Simulation summary

Nd3AlO6 (Cmc21) by hybrid DFT (HSE06) (remark: 4f levels left out) → calculated least direct gap 5.82 eV, calculated band gap with spin-orbit coupling 5.72 eV
HgKSb (No. 194) by G₀W₀@r2SCAN → narrowing of the bands at the Fermi level by G0W0 from r2SCAN -15 %, occupied bandwidth by G0W0 from r2SCAN 5.68 eV, quasiparticle weight Z at the Fermi level by G0W0 from r2SCAN 0.747